Simulation summary

monoclinic HfO2 (space group No. 14), copper–lanthanum complex (Cu_i–La_Hf), charge -1, spin 1/2, about C1 symmetry, nucleus: Cu with 3 O at 1.94 to 2.23 Å and 4 Hf at 2.59 to 2.77 Å, part of the defect and with the most spin by DFT-HSE06 (remark: not checked against measurements; this charge is never the stable one) -> e²Qq/h for ⁶³Cu -53.6 MHz, ηQ 0.25
low quartz (SiO2), copper–germanium complex (Cu_i–Ge_Si), charge 0, spin 1/2, about C1 symmetry, nucleus: Cu with 2 O at 1.93 to 1.98 Å and 1 Ge at 2.33 Å, part of the defect and with the most spin by DFT-HSE06 (remark: not checked against measurements; this charge is never the stable one) -> e²Qq/h for ⁶³Cu 34.8 MHz, ηQ 0.53
diamond cubic Si (space group Fd-3m), interstitial Cu, charge 0, spin 1/2, about Td symmetry, nucleus: Cu with 10 Si at 2.42 to 2.76 Å, part of the defect and with the most spin by r2SCAN on HSE06 geometries (remark: not checked against measurements; probably depends on the cell's size) -> e²Qq/h for ⁶³Cu 0.00 MHz
diamond-cubic Ge (space group Fd-3m), Cu on Ge's site, at the measured lattice, charge -1, spin 1, about C3v symmetry, nucleus: Cu with 4 Ge at 2.31 to 2.35 Å, part of the defect and with the most spin by DFT-HSE06 (remark: not checked against measurements; the ground state is unsure; probably depends on the cell's size; sensitive to the k-mesh; rough, as it's sensitive to the k-mesh) -> e²Qq/h for ⁶³Cu 33.1 MHz, ηQ 0.00